Calculated properties

* Al–Ge co-doped polar o-phase Hf0.5Zr0.5O2 (Pca2_1) with Al on 12.5% and Ge on 6.25% of cation sites, compensated by vacancies on 3.12% of O sites, stress-free, one quasi-random Hf13Zr13Al4Ge2O62 cell: r2SCAN+rVV10 (remark: the polar phase is strongly distorted) mean Bader charge of Al 2.59 e, mean Bader charge of Hf 2.71 e, mean Bader charge of Zr 2.69 e, mean Bader charge of Ge 2.51 e, mean Bader charge of O -1.38 e
* wurtzite AlN with 2.08% Ca on the cation sublattice and 2.08% O on the anion sublattice, stress-free, one quasi-random Al47CaN47O cell: r2SCAN+rVV10 mean Bader charge of Al 2.50 e, mean Bader charge of Ca 1.43 e, mean Bader charge of N -2.49 e, mean Bader charge of O -1.74 e
* wurtzite AlN with Y on 16.7% of the cation sites, with the dopants confined to every second basal plane, stress-free, Al40Y8N48 cell: r2SCAN+rVV10 mean Bader charge of Al 2.49 e, mean Bader charge of Y 1.95 e, mean Bader charge of N -2.40 e
* AlN in the NaCl (B1) structure containing 25% yttrium on the metal sites, stress-free, one quasi-random Al36Y12N48 cell: r2SCAN+rVV10 mean Bader charge of Al 2.50 e, mean Bader charge of Y 1.98 e, mean Bader charge of N -2.37 e
* layered hexagonal AlN alloyed with In (16.7% of the cation sublattice), flat layers imposed, clamped to the wurtzite phase's (0001) plane at -3% biaxial strain, one quasi-random Al40In8N48 cell: r2SCAN+rVV10 mean Bader charge of Al 2.50 e, mean Bader charge of In 1.58 e, mean Bader charge of N -2.34 e
* layered hexagonal AlN alloyed with Y (8.33% of the cation sublattice), flat layers imposed, stress-free, one quasi-random Al44Y4N48 cell: r2SCAN+rVV10 mean Bader charge of Al 2.52 e, mean Bader charge of Y 1.96 e, mean Bader charge of N -2.47 e
* ZB Al0.67Sc0.33N with O at 6.25% of the anion sites and charge-balancing vacancies at 2.08% of the cation sites, stress-free, one quasi-random Al31Sc16N45O3 cell: r2SCAN+rVV10 mean Bader charge of Al 2.49 e, mean Bader charge of Sc 1.87 e, mean Bader charge of N -2.27 e, mean Bader charge of O -1.69 e
* layered hexagonal (held flat) AlN with Ca on 4.17% of the cation sites and Ti on 4.17% of the cation sites, stress-free, one quasi-random Al44Ca2Ti2N48 cell: r2SCAN+rVV10 mean Bader charge of Al 2.52 e, mean Bader charge of Ca 1.38 e, mean Bader charge of Ti 2.07 e, mean Bader charge of N -2.46 e
* wurtzite AlN with 8.33% Zn and 4.17% Ta on the cation sublattice, stress-free, one quasi-random Al42Zn4Ta2N48 cell: r2SCAN+rVV10 mean Bader charge of Al 2.50 e, mean Bader charge of Zn 1.10 e, mean Bader charge of Ta 2.51 e, mean Bader charge of N -2.38 e
* monoclinic HfO2, space group P21/c, doped with aluminum (6.25% of cation sites) and containing 1.56% compensating oxygen vacancies, clamped to the polar phase's (001) plane at +1% biaxial strain, in its own lowest orientation, one quasi-random Hf30Al2O63 cell: r2SCAN+rVV10 mean Bader charge of Al 2.59 e, mean Bader charge of Hf 2.72 e, mean Bader charge of O -1.38 e
* wurtzite AlN with 8.33% Mg and 8.33% Sn on the cation sublattice, stress-free, one quasi-random Al40Mg4Sn4N48 cell: r2SCAN+rVV10 mean Bader charge of Al 2.50 e, mean Bader charge of Mg 1.69 e, mean Bader charge of Sn 2.04 e, mean Bader charge of N -2.39 e
* zincblende AlN with 29.2% Sc cation substitution, stress-free, one quasi-random Al34Sc14N48 cell: r2SCAN+rVV10 mean Bader charge of Al 2.48 e, mean Bader charge of Sc 1.86 e, mean Bader charge of N -2.30 e
* gallium-doped wurtzite Al0.75Sc0.25N (33.3% of cation sites), stress-free, one quasi-random Al20Ga16Sc12N48 cell: r2SCAN+rVV10 mean Bader charge of Al 2.49 e, mean Bader charge of Ga 1.65 e, mean Bader charge of Sc 1.89 e, mean Bader charge of N -2.06 e
* AlN in the NaCl (B1) structure containing 33.3% indium on the metal sites, stress-free, one quasi-random Al32In16N48 cell: r2SCAN+rVV10 mean Bader charge of Al 2.52 e, mean Bader charge of In 1.71 e, mean Bader charge of N -2.25 e
* polar orthorhombic (Pca21) HfO2 with Al on 3.12% of the cation sites, Sc on 3.12% of the cation sites and compensating vacancies on 1.56% of the O sites, stress-free, one quasi-random Hf30AlScO63 cell: r2SCAN+rVV10 mean Bader charge of Al 2.58 e, mean Bader charge of Hf 2.73 e, mean Bader charge of Sc 2.13 e, mean Bader charge of O -1.37 e
* wurtzite AlN with 4.17% Zn on the cation sublattice and 4.17% O on the anion sublattice, stress-free, one quasi-random Al46Zn2N46O2 cell: r2SCAN+rVV10 mean Bader charge of Al 2.50 e, mean Bader charge of Zn 1.10 e, mean Bader charge of N -2.48 e, mean Bader charge of O -1.73 e
* rock salt AlN with Gd on 16.7% of the cation sites, stress-free, one quasi-random Al40Gd8N48 cell: r2SCAN+rVV10 mean Bader charge of Al 2.51 e, mean Bader charge of Gd 1.89 e, mean Bader charge of N -2.41 e
* wurtzite Al0.67Sc0.33N with 8.33% Mg and 8.33% Hf on the cation sublattice, stress-free, one quasi-random Al24Sc16Hf4Mg4N48 cell: r2SCAN+rVV10 mean Bader charge of Al 2.49 e, mean Bader charge of Sc 1.88 e, mean Bader charge of Hf 2.33 e, mean Bader charge of Mg 1.70 e, mean Bader charge of N -2.21 e
* wurtzite AlN with Sc on 33.3% of the cation sites, (0001) film at -2% biaxial strain, one quasi-random Al32Sc16N48 cell: r2SCAN+rVV10 mean Bader charge of Al 2.50 e, mean Bader charge of Sc 1.87 e, mean Bader charge of N -2.29 e
* wurtzite AlN with B on 4.17% of the cation sites, (0001) film at -3% biaxial strain, one quasi-random Al46B2N48 cell: r2SCAN+rVV10 mean Bader charge of Al 2.50 e, mean Bader charge of B 2.22 e, mean Bader charge of N -2.49 e
* gallium-doped wurtzite Al0.67Sc0.33N (8.33% of cation sites), stress-free, one quasi-random Al28Sc16Ga4N48 cell: r2SCAN+rVV10 mean Bader charge of Al 2.49 e, mean Bader charge of Sc 1.88 e, mean Bader charge of Ga 1.63 e, mean Bader charge of N -2.22 e
* wurtzite-structure Al0.75Sc0.25N with 6.25% cation-site occupancy by silicon and 2.08% charge-compensating metal-site vacancies, (0001) film at -3% biaxial strain, one quasi-random Al32Sc12Si3N48 cell: r2SCAN+rVV10 mean Bader charge of Al 2.50 e, mean Bader charge of Sc 1.87 e, mean Bader charge of Si 3.15 e, mean Bader charge of N -2.33 e
* zincblende AlN with 25% La cation substitution, stress-free, one quasi-random Al36La12N48 cell: r2SCAN+rVV10 mean Bader charge of Al 2.47 e, mean Bader charge of La 1.78 e, mean Bader charge of N -2.30 e
* layered hexagonal AlN alloyed with Gd (16.7% of the cation sublattice), flat layers imposed, clamped to the wurtzite phase's (0001) plane at +1% biaxial strain, one quasi-random Al40Gd8N48 cell: r2SCAN+rVV10 mean Bader charge of Al 2.50 e, mean Bader charge of Gd 1.85 e, mean Bader charge of N -2.40 e